DFT results

| crystal | space group | case | theory | remark | surface energy γ [J/m2] |
|---|---|---|---|---|---|
| NbW₂Mo | Immm, orthorhombic | (010) surface plane, slab thickness = 9.0 Å | AM05 | doubtful: it includes the strain energy of another functional's geometry | 3.4 |
| Mn₂AlSi | P4/mmm, tetragonal | (110) surface plane, slab thickness = 4.1 Å | r²SCAN | - | 1.1 |
| TaV₄Mo₅ | P4/mmm, tetragonal | (101) surface plane, slab thickness = 9.0 Å | LDA | doubtful: it includes the strain energy of another functional's geometry | 3.6 |
| NaBGeO₄ | I4̄, tetragonal | (100) surface plane, slab thickness = 9.6 Å | r²SCAN | - | 1.5 |
| Ti₄Rh₅Al | P4/mmm, tetragonal | (101) surface plane, slab thickness = 5.7 Å | r²SCAN | - | 2.4 |
| ScTi₂Co₃ | P4/mmm, tetragonal | (110) surface plane, slab thickness = 8.4 Å | r²SCAN | doubtful | 2.2 |
| Hf₂NbCN₂ | I4mm, tetragonal | (100) surface plane, slab thickness = 9.5 Å | PET-OMat-S (machine-learned potential) | - | 2.5 |
| W₂MoGe₃Si₃ | I4mm, tetragonal | (110) surface plane, slab thickness = 4.6 Å | r²SCAN | - | 2.0 |
| UIrAl | P6̄2m, hexagonal | (101̄0) surface plane, slab thickness = 11.8 Å | PBEsol | - | 2.0 |
| Ti₅In | P6̄2m, hexagonal | (101̄0) surface plane, slab thickness = 8.7 Å | MACE-MPA-0 (machine-learned potential) | - | 1.9 |
| Co₇Pt₃ | C2/m, monoclinic | (110) surface plane, slab thickness = 14.0 Å | SevenNet-0 (machine-learned potential) | - | 2.1 |
| ordered In₀.₇₅Ga₀.₂₅P₀.₂₅As₀.₇₅ | Cm, monoclinic | (010) surface plane, slab thickness = 8.4 Å | PET-OMat-S (machine-learned potential) | - | 0.5 |
| ZrPd4Zn5 | P4/mmm | (110) surface, 8.7 Å film | PBEsol | - | 1.5 |
| AgAl6 | I4/mmm | (001) surface, 13.7 Å film | MACE-MPA-0 (machine-learned potential) | - | 1.0 |
| Tl4InBr5 | I4/m | (100) surface, 5.2 Å film | HSE06 | - | 0.1 |
| Zr₄NbPd₃ | P4/mmm, tetragonal | (110) surface plane, slab thickness = 7.2 Å | HSE06 | doubtful: it includes the strain energy of another functional's geometry | 1.7 |